Crystal; Space group; System; Functional; Remark; Result; experiment
Hf5Zr2N7; C2/m; O substituting for N (site 3 of 4), 14.3% O; PBE; -; N(E) within ~0.4 eV of EF 0.332 states/eV per atom; -
stishovite (silica); P42/mnm, tetragonal; (110) face, 11.8 Å thin film; PBEsol; -; ionization potential 8.00 eV; SiO2 (amorphous): ionisation energy 9.4 eV
ordered Cd0.6Hg0.4Te; I-4m2, tetragonal; (100) face, 4.6 Å thin film; PBE+D4; -; electron affinity 3.33 eV; -
AgInCl4; C2/m; -; LDA; -; electron effective mass m* 0.43 mₑ; -
Y2ScInN4; R-3m, rhombohedral; (11-20) face, 6.7 Å thin film; PBEsol; -; ionization potential 3.61 eV; -
GaInPSb; R3m, rhombohedral; (11-20) face, 8.5 Å thin film; PBEsol; -; calculated electronic band gap 0.92 eV; -
CdSnF6; R-3; neutral Sn vacancy, under +1.2% of biaxial strain in the (0001) plane, 32-atom cell; PBEsol; doubtful; net spin magnetisation per cell 4 μ_B; -
beta-zirconium monosilicide; -; -; LDA; -; N(E) within ~0.4 eV of EF 0.335 states/eV per atom; -
nickel diarsenide; -; thin film exposing the (111) face, ≈10 Å thick, As → Sb substitution at the outermost As sites; PBEsol; -; N(E) within ~0.2 eV of EF 0.639 states/eV per atom; -
palladium; -; thin film exposing the (001) face, ≈10 Å thick, Pd → Cu substitution at the outermost Pd sites; PBE; -; "average nearest-neighbor distance 2.635 Å; vertical distance between the top and bottom atoms 7.372 Å; distance from a substituent to the closest unsubstituted atom of the slab 2.597 Å"; -
w-aluminum nitride; -; (10-10) face, 13.5 Å thin film; r2SCAN+D3(BJ); -; ionization potential 5.86 eV; AlN (P63mc): ionisation energy 9.5 eV (air-exposed epitaxial film, unchanged after sputter and anneal, synchrotron ARUPS)
tin dioxide; P3221, trigonal; (0001) face, 6.4 Å thin film; PBE+D3; -; ionization potential 7.97 eV; SnO2 (P42/mnm): ionisation energy 7.9 eV (valence band maximum relative to vacuum)